Computed values

## CH3CH(CH3)NCHCH3/NiAl(100) (Al-terminated)
optB88-vdW//rev-vdW-DF2 results
remark: the same calculation in rev-vdW-DF2 missed its lab check on binding energies
ΔG_ads (harmonic approximation, 200 °C, 10 Pa): -1.11 eV
ΔG_ads (harmonic approximation, 300 °C, 10 Pa): -0.81 eV
ΔG_ads (harmonic approximation, 400 °C, 10 Pa): -0.52 eV